Computed values

CaAlIn (No. 115), SL with (m, n) = (2, 2) by PET-OMat-S (machine-learned potential) -> volume 25 Å³/atom
Hf₃O (No. 182) by PBEsol -> volume 17 Å³/atom
HgZnSiSe2S2 (P-4), 2 + 2 superlattice by PBEsol -> volume 23 Å³/atom
ordered Mg₀.₅Cd₀.₅O (No. 115) by SevenNet-0 (machine-learned potential) -> volume 15 Å³/atom
GaAlAs2 (R3m) by PET-MAD-S 1.6 (machine-learned potential) -> volume 23 Å³/atom
InAl₃As₂P₂ (No. 38), SL with (m, n) = (3, 3) by r2SCAN -> volume 23 Å³/atom
SnPb (No. 123), SL with (m, n) = (1, 1) by PBEsol -> volume 28 Å³/atom
Ba₄BiSb (No. 123), SL with (m, n) = (2, 2) by PBEsol -> volume 42 Å³/atom
Zn2TeSe (P3m1) by LDA -> volume 24 Å³/atom
AlGaP2 (P-4m2), 3 + 3 superlattice by revPBE -> volume 21 Å³/atom
tungsten sulfoselenide (No. 164), SL with (m, n) = (2, 2) by PBE+D3(BJ) -> volume 19 Å³/atom
B2 TaMo, SL with (m, n) = (1, 1) by PET-OMAD-S (machine-learned potential) -> volume 16 Å³/atom